DFT results

With r²SCAN, we obtain for CuAuIn$_4$ (space group P4/mmm) a formation energy of -0.19 eV/atom.
With rVV10, we obtain for In$_2$SnGeTe$_6$ (space group P31m) a formation energy of -0.15 eV/atom.
Calculations on YTl$_2$BiSe$_3$S (space group Pm) with LDA (remark: doubtful: it includes the strain energy of another functional's geometry) yield a formation energy of -0.89 eV/atom.
Calculations on Li$_3$NbSe$_2$Te$_2$ (space group Cmm2) with GGA-PBEsol yield a formation energy of -0.78 eV/atom.